At the r²SCAN+rVV10 on rev-vdW-DF2 geometries level, an ordered monolayer of the thiol C8H18S (R-SH → RS* + H*, R = octyl, H* on a surface anion) on bare tetragonal SrTiO3(001), TiO2-ended (remark: not checked against measurements; a small difference, which magnifies errors; at one density or more, protons moved, so the layer isn't quite the equation's product) shows a differential reaction energy per molecule from 3.30 to 4.95 molecules/nm² (negative = favorable) of -1.8 eV.